{"formula": "CsPt₂", "sg": "Fd3̄m", "case": "(210) face", "xc": "DFT-PBE", "surface formation energy [J m-2]": 0.2}
{"formula": "CsWPt₅Tl₂", "sg": "P4/mmm", "xc": "r²SCAN+rVV10", "mass density [g/cc]": 13.92, "E_coh [eV atom⁻¹]": 5.19, "Fermi-level density of states [per eV per atom]": 0.436}
{"formula": "TiSiTe", "sg": "P4/nmm", "xc": "r²SCAN+D4", "average volume per atom [A^3/atom]": 20}
{"formula": "Cu/Ni/Cu(111) at −1% strain, 150 °C, 10000 Pa", "xc": "PBE", "energy of the most favorable exchange with the second layer [eV]": 0.20, "forward barrier of the O + H step [eV]": 1.20, "log10(time to clean [s])": 0.22}
{"formula": "B2 FeRh", "sg": "Pm-3m", "xc": "r²SCAN+rVV10", "mass density [g/cc]": 9.94, "decomposition energy ΔEd (compound minus competing phases) [meV per atom]": -30, "E_coh [eV atom⁻¹]": 5.60, "Fermi-level density of states [per eV per atom]": 0.84}
{"formula": "Na₂Mg(CO₃)₂", "sg": "R3̄", "xc": "HSE06+D3", "theoretical smallest valence-to-conduction band separation at the same k-point [eV]": 6.81, "mass density [g/cc]": 2.83, "decomposition energy ΔEd (compound minus competing phases) [meV per atom]": -8, "measured": "density = 2.74 g/cm³ (eitelite)"}
{"formula": "ZnInAlSe₄", "sg": "I4̄", "case": "(102) face", "xc": "r²SCAN+rVV10", "semilocal ionisation potential IP = E_vac − EV [eV]": 6.50, "electron affinity Eea calculated with a semilocal XC functional [eV]": 4.53}
{"formula": "Ag₂RhO₂", "sg": "P3̄m1", "xc": "DFT-r2SCAN", "net spin moment [μ_B/atom]": 0.0}